Simulation summary

- Sr2Ni2O5 in Amm2: r2SCAN+U formation enthalpy -1.85 eV per atom
- ScMoB3 in I41/amd: r2SCAN formation enthalpy -0.73 eV per atom
- KLiSe in Pnma: HSE06 formation enthalpy -1.29 eV per atom
- SmAg3(PO4)3 in Fm-3c: r2SCAN formation enthalpy -1.92 eV per atom
- PbThO3 in P21/m: r2SCAN formation enthalpy -2.94 eV per atom
- Li4CoO2F3 in R-3m, no spin: r2SCAN+rVV10 formation enthalpy -2.63 eV per atom
- Mg3NiO4 in Pm-3m: r2SCAN+U formation enthalpy -2.61 eV per atom
- Mn2Cu2BeP2 in Cmcm: r2SCAN+rVV10 formation enthalpy -0.28 eV per atom
- HgZn2WN4 in Pmn21: r2SCAN formation enthalpy -0.12 eV per atom
- Ba2NiSnO6 in Fm-3m: PBE+U formation enthalpy -2.01 eV per atom
- Sr2NiRuO6 in Fm-3m: r2SCAN formation enthalpy -2.00 eV per atom
- FeTiO2 in R-3m: r2SCAN+rVV10 formation enthalpy -1.96 eV per atom
- Cs2RbMnCl5 in I4/mcm: PBE formation enthalpy -1.74 eV per atom
- TiNb3C2 in Pm: r2SCAN+rVV10 formation enthalpy -0.64 eV per atom
- RbF2 in I4/mmm: PBE0 formation enthalpy -1.82 eV per atom
- YBiV2O8 in I-4m2: r2SCAN formation enthalpy -2.70 eV per atom
- Pb8Te7I2 in Cm: PBEsol formation enthalpy -0.38 eV per atom
- LuZn5 in P6/mmm: r2SCAN formation enthalpy -0.29 eV per atom
- Te2Cl in Pnma, nonmagnetic calculation: HSEsol formation enthalpy -0.21 eV per atom
- RbKP2O6 in C2: r2SCAN formation enthalpy -2.43 eV per atom
- LuCo2 in P63/mmc: r2SCAN formation enthalpy -0.20 eV per atom
- InAlF6 in R-3: PBE formation enthalpy -3.00 eV per atom
- KH4Cl5 in I41/a: r2SCAN+rVV10 formation enthalpy -0.96 eV per atom
- TaMoO4 in P-1: r2SCAN formation enthalpy -2.57 eV per atom
- TiSiB in Pnma: r2SCAN formation enthalpy -0.43 eV per atom
- RbRuOF4 in C2/m: r2SCAN+rVV10 formation enthalpy -2.23 eV per atom
- PaAuSi in I41md: r2SCAN formation enthalpy -0.53 eV per atom
- RbLiMoO4 in I-4: r2SCAN formation enthalpy -2.31 eV per atom
- LiTi2B5C in Amm2: r2SCAN formation enthalpy -0.70 eV per atom
- V3CoB2 in Pmm2: r2SCAN formation enthalpy -0.62 eV per atom
- UTa4C2N3 in P63mc: r2SCAN formation enthalpy -1.08 eV per atom
- Cs3Pb2Br7 in I4/mmm: r2SCAN+rVV10 formation enthalpy -1.55 eV per atom